Simulation summary

According to mBJ, MgCdZn4O6 [P3m1] (+1.5% uniaxial strain along [1-100]) has a hole conductivity effective mass (directional harmonic mean) of 1.396 m_0.
According to DFT (PBE), PbZnTe2 [P63mc] has a hole conductivity effective mass (directional harmonic mean) of 0.863 m_0.
According to DFT (LDA), Pb3SnO4 [Pm, #6] (+2% (001) biaxial strain, out-of-plane dimension fixed) has a hole conductivity effective mass (directional harmonic mean) of 0.794 m_0, an elastic strain energy of 5.818 meV per atom and an avg. in-plane stress (+ = tension) of 2.517 GPa.
At the DFT (PBEsol) level, ordered Sn0.125Si0.875C [Pm, #6] (under +3% shear between [010] and [100]) shows a hole conductivity effective mass (directional harmonic mean) of 0.665 m_0, an elastic strain energy of 5.120 meV per atom and a τ_shear of 4.976 GPa.
According to DFT (PBE), BaTiO3 [C2221] (+2.4% biaxial strain in the (001) plane) has a hole conductivity effective mass (directional harmonic mean) of 1.683 m_0.
According to r2SCAN+rVV10, Zn2HfSnO6 [R3, #146] (remark: doubtful) has a hole conductivity effective mass (directional harmonic mean) of 3.318 m_0.
According to LAK, Ca2AuN [Fm-3m] has a hole conductivity effective mass (directional harmonic mean) of 0.287 m_0.
At the DFT (PBEsol) level, KScHf2O6 [Pmm2, #25] (remark: doubtful) shows a hole conductivity effective mass (directional harmonic mean) of 2.082 m_0.
According to DFT (PBEsol), CdSn3O4 [P3m1, #156] (remark: doubtful) has a hole conductivity effective mass (directional harmonic mean) of 4.180 m_0.
According to DFT (r2SCAN), ordered Sc0.75In0.25N [P21/m, #11] has a hole conductivity effective mass (directional harmonic mean) of 0.553 m_0.
At the PW91 level, Y2ScInN4 [I-4m2, #119] (+4.5% (001) biaxial strain) (remark: doubtful) shows a hole conductivity effective mass (directional harmonic mean) of 0.359 m_0.
According to DFT (PBE), ordered Hf0.5Ti0.5O2 [P21/m, #11] has a hole conductivity effective mass (directional harmonic mean) of 1.824 m_0.